When the etch step (*Si)2(*SiH)Si(NH2) + HF(g) → (*Si)2SiF(NH2) + *SiH2 (HF breaking the Si-Si dimer bond) on dimerized Si(100)-(2×1) with one terminal Si-H bond per dimer atom (1.18 nm² cell) is calculated with transition-state theory on HSE06-D3(BJ)//r2SCAN+rVV10 (remark: r2SCAN+rVV10 missed its lab check on barriers), the decadic logarithm of the barrier-crossing frequency per vacant site in s⁻¹ from the gas at 1 Torr and 25 °C is -17.0, the decadic logarithm of the barrier-crossing frequency per vacant site in s⁻¹ from the gas at 1 Torr and 250 °C is -8.4, the decadic logarithm of the barrier-crossing frequency per vacant site in s⁻¹ from the gas at 1 Torr and 600 °C is -3.8, the log base 10 of the per-second reaction rate constant of the adsorbed species at 25 °C is -14.5, the log base 10 of the per-second reaction rate constant of the adsorbed species at 250 °C is -2.5 and the log base 10 of the per-second reaction rate constant of the adsorbed species at 600 °C is 3.9.

When the reaction O-Hf(MeCp)2(OMe)* + H2O → O-Hf(MeCp)2(OH)* + MeOH (co-reactant's ligand exchange; following O-H* + Hf(MeCp)2Me(OMe) → O-Hf(MeCp)2(OMe)* + CH4; the grafted Hf is bonded to one O of the surface) on silanol-terminated SiO2(101) in the α-cristobalite structure, αOH = 4.9 OH/nm² (single silanols only) (1.63 nm² cell) is calculated with transition-state theory on rev-vdW-DF2//r2SCAN+rVV10 (remark: r2SCAN+rVV10 missed its lab check on barriers; a higher saddle may lie on the way), the log10 of the number of barrier crossings per second per free site from the gas at 1 Torr, 100 °C is -7.4, the log10 of the number of barrier crossings per second per free site from the gas at 1 Torr, 200 °C is -5.6, the log10 of the number of barrier crossings per second per free site from the gas at 1 Torr, 300 °C is -4.5, the log10 of the number of barrier crossings per second per free site from the gas at 1 Torr, 400 °C is -3.6, the log10[k(100 °C)/s⁻¹], starting from the adsorbed state is -5.0 and the log10[k(200 °C)/s⁻¹], starting from the adsorbed state is -1.5.

We ran transition-state theory on RPBE//r2SCAN+rVV10 on the reaction AsH3(g) + Cl* → AsH2* + HCl(g) (exchange with a surface group; the two bonds swap partners) at a surface Ge atom next to Ge on chlorine-passivated silicon (001) surface with 2×1 periodicity (2.36 nm² cell) (remark: not checked against measurements) and found that its log10 of the number of barrier crossings per second per free site from the gas at 1 Torr, 400 °C is -10.4, its log10 of the number of barrier crossings per second per free site from the gas at 1 Torr, 600 °C is -7.4, its log10 of the number of barrier crossings per second per free site from the gas at 1 Torr, 800 °C is -5.5 and its log10 of the number of barrier crossings per second per free site from the gas at 1 Torr, 1000 °C is -4.2.

We ran transition-state theory on HSE06-D3(BJ)//r2SCAN+rVV10 on the reaction PH3(g) → PH2* + H* (dissociative adsorption; PH2 goes to the Ge atom and H to the Sn atom) at the two atoms of one dimer (bare Ge and bare Sn) on clean Ge(001) 2×1 (2.56 nm² cell) (remark: r2SCAN+rVV10 missed its lab check on barriers) and found that its log10 of the number of barrier crossings per second per free site from the gas at 1 Torr, 300 °C is 1.6, its log10 of the number of barrier crossings per second per free site from the gas at 1 Torr, 400 °C is 1.7, its log10 of the number of barrier crossings per second per free site from the gas at 1 Torr, 500 °C is 1.8, its log10[k(300 °C)/s⁻¹], starting from the adsorbed state is 2.3, its log10[k(400 °C)/s⁻¹], starting from the adsorbed state is 3.8 and its log10[k(500 °C)/s⁻¹], starting from the adsorbed state is 4.9.

When the etch step (*N)Si(OH)3 + HCOOH(g) → *NH + Si(OCHO)(OH)3(g) (HCOOH breaking the last Si-N back bond; once the site has reacted with 2 H2O) on β-phase Si3N4(0001) with mixed surface termination, 6.0 NH2 plus 6.0 NH per nm² (1.50 nm² cell) is calculated with transition-state theory on HSE06-D3(BJ)//r2SCAN+rVV10 (remark: r2SCAN+rVV10 missed its lab check on barriers), the common logarithm of the reaction frequency per free site in s⁻¹ at 250 °C, gas supplied at 1 Torr is -9.0, the common logarithm of the reaction frequency per free site in s⁻¹ at 600 °C, gas supplied at 1 Torr is -5.3, the log10 of the kinetic constant in s⁻¹ for the adsorbed molecule passing over the barrier at 25 °C is -18.1, the log10 of the kinetic constant in s⁻¹ for the adsorbed molecule passing over the barrier at 250 °C is -5.2 and the log10 of the kinetic constant in s⁻¹ for the adsorbed molecule passing over the barrier at 600 °C is 1.8.

We ran transition-state theory on rev-vdW-DF2//r2SCAN+rVV10 on the reaction Ge2H6(g) + H* → GeH3* + GeH4(g) (exchange with a surface group; the two bonds swap partners) at a surface Si atom on Si(001)-(2×1)-H surface, one P atom located just below the surface reaction site (2.36 nm² cell) (remark: not checked against measurements; a lower path may exist; its electronic state is in doubt) and found that its log10 of the number of barrier crossings per second per free site from the gas at 1 Torr, 400 °C is -8.1, its log10 of the number of barrier crossings per second per free site from the gas at 1 Torr, 600 °C is -5.4, its log10 of the number of barrier crossings per second per free site from the gas at 1 Torr, 800 °C is -3.7, its log10 of the number of barrier crossings per second per free site from the gas at 1 Torr, 1000 °C is -2.5, its log10[k(400 °C)/s⁻¹], starting from the adsorbed state is 0.8 and its log10[k(600 °C)/s⁻¹], starting from the adsorbed state is 3.8.

We ran transition-state theory on r2SCAN+rVV10 on the reaction H(g) + Cl* → HCl(g) (abstraction by a radical) at a surface Si atom at a step's edge on otherwise hydrogen-covered (000-1) face of 4H-SiC with bilayer steps (a neighbouring Si bears H, 2.62 nm² cell) (remark: this method missed its lab check on barriers) and found that its log10 of the number of barrier crossings per second per free site from the gas at 1 Torr, 1100 °C is 4.0, its log10 of the number of barrier crossings per second per free site from the gas at 1 Torr, 1350 °C is 4.3 and its log10 of the number of barrier crossings per second per free site from the gas at 1 Torr, 1600 °C is 4.4.

We ran transition-state theory on rev-vdW-DF2//r2SCAN+rVV10 on the reaction AsH3(g) → AsH2* + H* (dissociative adsorption; AsH2 goes to the Ga atom and H to the P atom) at the two atoms of one dimer (bare Ga and bare P) on clean GaP(001)-2×4 with mixed dimers (2.36 nm² cell) (remark: r2SCAN+rVV10 missed its lab check on barriers) and found that its log10 of the number of barrier crossings per second per free site from the gas at 1 Torr, 400 °C is -0.1, its log10 of the number of barrier crossings per second per free site from the gas at 1 Torr, 550 °C is 0.5, its log10 of the number of barrier crossings per second per free site from the gas at 1 Torr, 700 °C is 0.9, its log10[k(400 °C)/s⁻¹], starting from the adsorbed state is 7.2, its log10[k(550 °C)/s⁻¹], starting from the adsorbed state is 8.2 and its log10[k(700 °C)/s⁻¹], starting from the adsorbed state is 8.9.

When the reaction GaCl3(g) + H* → GaCl2* + HCl(g) (exchange with a surface group; the two bonds swap partners) at a surface Ge atom on hydrogen-passivated germanium (001) surface with 2×1 periodicity (2.56 nm² cell) is calculated with transition-state theory on ωB97M-V//r2SCAN+rVV10 (remark: not checked against measurements; a lower path may exist), the log10 of the number of barrier crossings per second per free site from the gas at 1 Torr, 300 °C is -3.3, the log10 of the number of barrier crossings per second per free site from the gas at 1 Torr, 400 °C is -2.5, the log10 of the number of barrier crossings per second per free site from the gas at 1 Torr, 500 °C is -1.8, the log10[k(300 °C)/s⁻¹], starting from the adsorbed state is 1.2, the log10[k(400 °C)/s⁻¹], starting from the adsorbed state is 3.0 and the log10[k(500 °C)/s⁻¹], starting from the adsorbed state is 4.4.

When the etch step PF3(g) → F (on 1 Ti) + PF2 (on 1 O and 1 Ti) (PF3 breaking its P-F bond) on bare anatase TiO2(101) (1.16 nm² cell) is calculated with transition-state theory on r2SCAN+rVV10 (remark: not checked against measurements), the decadic logarithm of the barrier-crossing frequency per vacant site in s⁻¹ from the gas at 1 Torr and 25 °C is -3.7, the decadic logarithm of the barrier-crossing frequency per vacant site in s⁻¹ from the gas at 1 Torr and 250 °C is -1.6, the decadic logarithm of the barrier-crossing frequency per vacant site in s⁻¹ from the gas at 1 Torr and 600 °C is -0.3, the log base 10 of the per-second reaction rate constant of the adsorbed species at 25 °C is -0.7, the log base 10 of the per-second reaction rate constant of the adsorbed species at 250 °C is 4.6 and the log base 10 of the per-second reaction rate constant of the adsorbed species at 600 °C is 7.4.

We ran transition-state theory on ωB97M-V//r2SCAN+rVV10 on the reaction NH3(g) + C2H5* → NH2* + C2H6(g) (exchange with a surface group; the molecule's H atom bonds to the surface group's C atom, and the rest of the molecule stays on the surface) at a surface Ga atom on otherwise clean (11-20)-oriented GaN surface (a neighbouring N bears H, 1.14 nm² cell) (remark: not checked against measurements) and found that its log10 of the number of barrier crossings per second per free site from the gas at 1 Torr, 700 °C is -0.8, its log10 of the number of barrier crossings per second per free site from the gas at 1 Torr, 900 °C is -0.2, its log10 of the number of barrier crossings per second per free site from the gas at 1 Torr, 1100 °C is 0.2, its log10[k(700 °C)/s⁻¹], starting from the adsorbed state is 3.0, its log10[k(900 °C)/s⁻¹], starting from the adsorbed state is 4.6 and its log10[k(1100 °C)/s⁻¹], starting from the adsorbed state is 5.8.

When the ligand transfer F* + SiCl2(CH3)2 → Cl* + SiFCl(CH3)2, which hands Cl to a top Hf atom (originally bonded to 5 F and 3 O) on fluorinated monoclinic HfO2(-111), with 18.3 F per nm² (1.31 nm² cell) is calculated with transition-state theory on ωB97M-V//r2SCAN+rVV10 (remark: r2SCAN+rVV10 missed its lab check on barriers; a lower path may exist; the starting site has a lower form; the surface is metastable, as it has a lower form), the common logarithm of the reaction frequency per free site in s⁻¹ at 150 °C, gas supplied at 1 Torr is -9.6, the common logarithm of the reaction frequency per free site in s⁻¹ at 250 °C, gas supplied at 1 Torr is -7.7, the common logarithm of the reaction frequency per free site in s⁻¹ at 350 °C, gas supplied at 1 Torr is -6.4, the log10 of the kinetic constant in s⁻¹ for the adsorbed molecule passing over the barrier at 150 °C is -4.2, the log10 of the kinetic constant in s⁻¹ for the adsorbed molecule passing over the barrier at 250 °C is -1.2 and the log10 of the kinetic constant in s⁻¹ for the adsorbed molecule passing over the barrier at 350 °C is 0.9.

We ran transition-state theory on ωB97M-V//r2SCAN+rVV10 on the reaction SiH4(g) → SiH3* + H* (dissociative adsorption; SiH3 goes to the As atom and H to the Ga atom) at two bonded surface atoms (bare Ga and bare As) on GaAs(110) clean surface (1.35 nm² cell) (remark: r2SCAN+rVV10 missed its lab check on barriers; a lower path may exist) and found that its log10 of the number of barrier crossings per second per free site from the gas at 1 Torr, 400 °C is -4.7, its log10 of the number of barrier crossings per second per free site from the gas at 1 Torr, 550 °C is -3.2, its log10 of the number of barrier crossings per second per free site from the gas at 1 Torr, 700 °C is -2.1, its log10[k(400 °C)/s⁻¹], starting from the adsorbed state is 1.9, its log10[k(550 °C)/s⁻¹], starting from the adsorbed state is 3.8 and its log10[k(700 °C)/s⁻¹], starting from the adsorbed state is 5.1.

When the reaction SiH2Cl2(g) → SiHCl2* + H* (dissociative adsorption) at the two atoms of one dimer (bare Si and bare Si) on clean Si(001)-(2×1) with one top-layer Ga neighbour that is not bonded to the reaction site, at the nearest like site (2.36 nm² cell) is calculated with transition-state theory on RPBE//r2SCAN+rVV10 (remark: r2SCAN+rVV10 missed its lab check on barriers), the log10 of the number of barrier crossings per second per free site from the gas at 1 Torr, 400 °C is -2.2, the log10 of the number of barrier crossings per second per free site from the gas at 1 Torr, 600 °C is -1.3, the log10 of the number of barrier crossings per second per free site from the gas at 1 Torr, 800 °C is -0.8 and the log10 of the number of barrier crossings per second per free site from the gas at 1 Torr, 1000 °C is -0.3.

When the ligand transfer F* + Hacac → acac* + HF, which hands acac to a top Zr atom (originally bonded to 5 F and 3 O) on F-covered monoclinic ZrO2(-111), 18.0 F atoms/nm² (1.33 nm² cell) is calculated with transition-state theory on rev-vdW-DF2//r2SCAN+rVV10 (remark: r2SCAN+rVV10 missed its lab check on barriers; the barrier may be largely the molecule's release from another site; the products lie above the transition state; the starting site has a lower form; the surface is metastable, as it has a lower form), the common logarithm of the reaction frequency per free site in s⁻¹ at 150 °C, gas supplied at 1 Torr is -2.4, the common logarithm of the reaction frequency per free site in s⁻¹ at 250 °C, gas supplied at 1 Torr is -2.1, the common logarithm of the reaction frequency per free site in s⁻¹ at 350 °C, gas supplied at 1 Torr is -1.9, the log10 of the kinetic constant in s⁻¹ for the adsorbed molecule passing over the barrier at 150 °C is -0.5, the log10 of the kinetic constant in s⁻¹ for the adsorbed molecule passing over the barrier at 250 °C is 1.9 and the log10 of the kinetic constant in s⁻¹ for the adsorbed molecule passing over the barrier at 350 °C is 3.6.

We ran transition-state theory on ωB97M-V//r2SCAN+rVV10 on the ligand transfer F* + SiCl4 → Cl* + SiFCl3, which hands Cl to a top Zr atom (originally bonded to 6 F) on β-ZrF4(-111) slab (1.80 nm² cell) (remark: r2SCAN+rVV10 missed its lab check on barriers) and found that its common logarithm of the reaction frequency per free site in s⁻¹ at 150 °C, gas supplied at 1 Torr is -6.1, its common logarithm of the reaction frequency per free site in s⁻¹ at 250 °C, gas supplied at 1 Torr is -4.8, its common logarithm of the reaction frequency per free site in s⁻¹ at 350 °C, gas supplied at 1 Torr is -4.0, its log10 of the kinetic constant in s⁻¹ for the adsorbed molecule passing over the barrier at 150 °C is -1.1, its log10 of the kinetic constant in s⁻¹ for the adsorbed molecule passing over the barrier at 250 °C is 1.3 and its log10 of the kinetic constant in s⁻¹ for the adsorbed molecule passing over the barrier at 350 °C is 2.8.